First-principles data

orthorhombic CaIrAl2 in #63 was studied in a calculation of the electrons' pair interaction (RPA screening on LDA's bands, with Morel-Anderson retardation), where its μ* (ħω_ph = 25 meV) equals 0.10.